Formula & Case & Method & Remark & Molecular adsorption energy (negative if bound) [eV] \\
\hline
TiN(111) surface with 1 ML of F at the lattice positions of the next N layer & Mo(CO)6 adsorbed, slab cell with a surface area of 0.93 nm² & RPBE//r2SCAN+rVV10 & not checked against measurements & 0.26 \\
a-Si3N4 surface bearing 4.3 NH2 groups and 4.3 NH groups per nm² & tetraisopropoxohafnium adsorbed on a full inhibitor layer of acetylacetone (enol) (bound by Hacac + NH2* → C5H7O2* + NH3; 3.4 per nm²), less one molecule per cell,, slab cell with a surface area of 1.16 nm² & rev-vdW-DF2//r2SCAN+rVV10 & not checked against measurements; crowded by its periodic images; one patch of a glass that a learned potential made; the slab has a lower form & -1.13 \\